| Crystal | Symmetry | Method | Remark | ΔHf [eV/atom] |
|---|---|---|---|---|
| monoclinic S2 Sn3 | No. 11 | vdW-DF-cx | - | -0.34 |
| cubic ordered Zn₀.₇₅Cd₀.₂₅O | No. 221 | SevenNet-l3i5 (machine-learned potential) | - | -1.14 |
| trigonal ordered In₀.₅Ga₀.₅Se | No. 164 | PET-OMat-S+D3(BJ) (machine-learned potential) | - | -0.50 |
| half-Heusler MgPtSb | No. 216 | PBE | - | -0.71 |
| rhombohedral S1 Se1 W1 | No. 160 | LDA | - | -0.82 |
| trigonal Al1 In2 P1 Sb2 | No. 156 | PBEsol | - | -0.07 |
| AgAl | P2/m | PET-MAD-S 1.6 (machine-learned potential) | - | -0.02 |
| tetragonal In2 Se4 Zn1 | No. 82 | PET-OMat-S+D3(BJ) (machine-learned potential) | - | -0.57 |
| orthorhombic Fe1 Ni2 Pt1 | No. 47 | vdW-DF-cx | doubtful: it includes the strain energy of another functional's geometry | -0.07 |
| In4P3Sb | P-43m | PBEsol | - | -0.13 |
| AlB2-type YB₂ | - | PBEsol | - | -0.63 |
| TiHfNbC3 | P3m1 | PBE | - | -0.84 |